First-principles data

The band of the Si-Si stretch of SiH2 bonded to Si (one mode per cell) at the reacting site after the step Si2H6(g) → Si2H5* + H* (at the two atoms of one dimer (bare Si and bare Si)) on clean Si(001)-2×1 (2.4 nm² cell) was studied in rev-vdW-DF2 (remark: the product may have lower forms), where its ν̃_harm equals 394 cm^-1.